Mg<sub>3</sub>Ir<sub>2</sub>RhGa<sub>3</sub> [P-62m] was studied in r²SCAN+SOC, where its ΔH<sub>f</sub> equals -0.50 eV atom⁻¹.